First-principles data

| Compound | Space group | Case | Functional | Remark | Result |
|---|---|---|---|---|---|
| NiSi (nickel silicide) | Pnma | suspended (001)-oriented film, 0.84 nm in thickness,, 12-atomic-layer slab, both surfaces Si-terminated, unrelaxed spacing of 0.59 Å to the subsurface Ni layer, ordered O adlayer (5.9 atoms/nm²) on the top surface, T = 300 K, transport along [010] | PBEsol on rescaled r²SCAN geometries | not checked against measurements | ballistic conductance per unit width at E − EF = -0.2 eV 4.48 G₀/nm; ballistic conductance per unit width at E − EF = -0.1 eV 4.94 G₀/nm; ballistic conductance per unit width at E − EF = +0.1 eV 5.87 G₀/nm; ballistic conductance per unit width at E − EF = +0.2 eV 6.10 G₀/nm |
| the first transition state in the aqueous cleavage of the Ga-O bond of Ga(OH)2(H2O)-OGa(OH)2(H2O) (a cluster model of Ga2O3) by HO2⁻ (keeping its O-O bond) | - | 3 further explicit waters, etchant at 1 mol/L, a path on which the metal first binds the new group; at this point: Ga-O forms | ωB97M-V/SMD//B3LYP-D4 | - | Wiberg index of the scissile Ga–O bond to the leaving group 0.71; net atomic charge of the gallium centre from intrinsic atomic orbitals 1.32 e; q_IAO(leaving O) -0.99 e; Wiberg bond index of the forming Ga–O bond 0.05 |
| reaction chd* → cyclo[CH2CHCHCHCHCH]* + H* on Mo(110) precovered with 10.7 H per nm² | - | 1.12 nm² cell, chd: 1,3-cyclohexadiene | RPBE//rev-vdW-DF2 | any barrier to entering the layer is left out | TS energy vs. gas-phase reactant -0.30 eV |
| stepped 4H-SiC(0001) surface with bilayer steps, H-terminated except at the reaction site | - | reaction B(CH3)3(g) → B(CH3)2* + CH3* (dissociative adsorption) at two neighbouring atoms of a step's edge (bare C and bare C), 2.62 nm² slab cell | rev-vdW-DF2//r²SCAN+rVV10 | not checked against measurements | adsorption energy before reaction (negative if bound) -0.34 eV; reaction energy with the separated reactants as the zero of energy, to the product -2.56 eV |
| amorphous Si3N4 with 4.3 NH2 and 4.3 NH per nm² | - | reaction Mo(CO)6 → MoC6O6(NH2)* (in which the surface's Si-N bond parts, with what it took from the surface in brackets) at a full inhibitor layer of acetic acid (bound by AcOH + NH2* → C2H3O2* + NH3; 4.3 per nm²), less one molecule per cell,, 1.16 nm² cell | rev-vdW-DF2//r²SCAN+rVV10 | not checked against measurements; its edge-sharing tetrahedra may be unusually reactive; one patch of a glass that a learned potential made; the slab has a lower form | ΔE‡ relative to the separated reactants 1.09 eV; transition-state energy relative to the adsorbed state 1.55 eV; inhibitor-induced shift in transition-state energy (inhibited minus uninhibited surface, each at its best site) 0.05 eV; ΔE, separated reactants → adsorbed products -0.44 eV |
| zinc-blende GaAs | F-43m | carbon interstitial defect, charge 0, spin 1, about Cs symmetry, nucleus: As with 4 Ga at 2.42 to 2.46 Å, 4.91 Å from the atom with the most spin, mean of 2 alike | PBEsol on HSE06 geometries | the isotropic part lacks core polarization; in a test radical the isotropic part was over 25% off the all-electron value | isotropic part of the ⁷⁵As hyperfine interaction 31.9 MHz; axial hyperfine interaction parameter b for ⁷⁵As (where A∥ = a + 2b) 5.17 MHz |
| aqueous cleavage of the Si-C bond of Si(OH)3-CH2OH (a cluster model of a low-k film, as made or after a plasma) by F⁻ | - | with 3 extra explicit water molecules and 1 M etchant, via an associative route | PBE0-D3(BJ)/SMD//B3LYP-D4 | this method missed its lab check | Gibbs free energy barrier at 25 °C (largest rise from the reactants or any preceding minimum) 140.5 kJ mol⁻¹; base-10 logarithm of the per-bond Eyring rate in s⁻¹ at 25 °C and an etchant concentration of 1 mol L⁻¹ -11.8 |
| Mn-doped polar orthorhombic Hf0.5Zr0.5O2 (Pca2₁) with Mn on 9.38% of cation sites and charge-compensating vacancies on 4.69% of O sites | - | stress-free, one Zr15Hf14Mn3O61 SQS, monodomain, 1 = long axis, 3 = polarization direction with fluorite as the nonpolar reference | r²SCAN | not checked against measurements | stiffness tensor element c44 67 GPa; stiffness tensor element c55 62 GPa; stiffness tensor element c66 87 GPa |
| non-crystalline InGaZnO4 formed by cooling at 3 kelvin per picosecond | - | Zn atom (bonded to 4 O; to 5 O without the defect; 2.53 Å from the defect) at an O vacancy holding two H (charge +2; as one H on metal and a hydroxyl; the missing O was bonded to 1 In, 1 Ga and 1 Zn; nearest metals In at 2.0 Å, Ga at 2.0 Å, Zn at 2.5 Å, Zn at 2.9 Å and Ga at 2.9 Å) | r²SCAN | such values missed their lab check; a learned potential made the glass | ⁶⁷Zn quadrupole coupling C_Q (eQV_zz/h) 16.9 MHz; asymmetry parameter of the nuclear quadrupole interaction 0.52 |
| amorphous In-Ga-O with In:Ga = 1:5 | - | O vacancy holding one H (charge 0; as H on metal; the missing O was bonded to 3 Ga; nearest metals Ga at 1.8 Å, Ga at 1.9 Å, Ga at 2.2 Å, Ga at 3.3 Å and In at 3.9 Å) | HSE | not checked against measurements; a learned potential made the glass; the structure isn't a minimum in HSE06 | energy relative to the average of the two neighboring charge states (positive if this form is never stable) 0.76 eV |
| reaction Ir(C2H4)2Cp(g) + 49/2 H2O2(g) → Ir(s) + 9 CO2(g) + 31 H2O(g) | - | - | optB88-vdW//rev-vdW-DF2 | this method missed its lab check, putting depositions too far uphill | reaction energy (electronic) -77.09 eV; ΔG_rxn (200 °C, each gas at 1 bar) -86.83 eV; ΔG_rxn (300 °C, each gas at 1 bar) -88.76 eV; ΔG_rxn (400 °C, each gas at 1 bar) -90.64 eV |
| surface reaction Al(C2H5)2Br_ads → Al(C2H5)2_ads + Br_ads on Al3Sc(111), Al/Sc termination | - | - | rev-vdW-DF2 | this method missed its lab check; an earlier saddle may be higher; no saddle was found on the path; the top lies below the separated reactants or products | barrier along the proposed path, relative to the adsorbed reactant -0.05 eV; E_max(proposed path) − E(gas-phase reactant) -1.78 eV |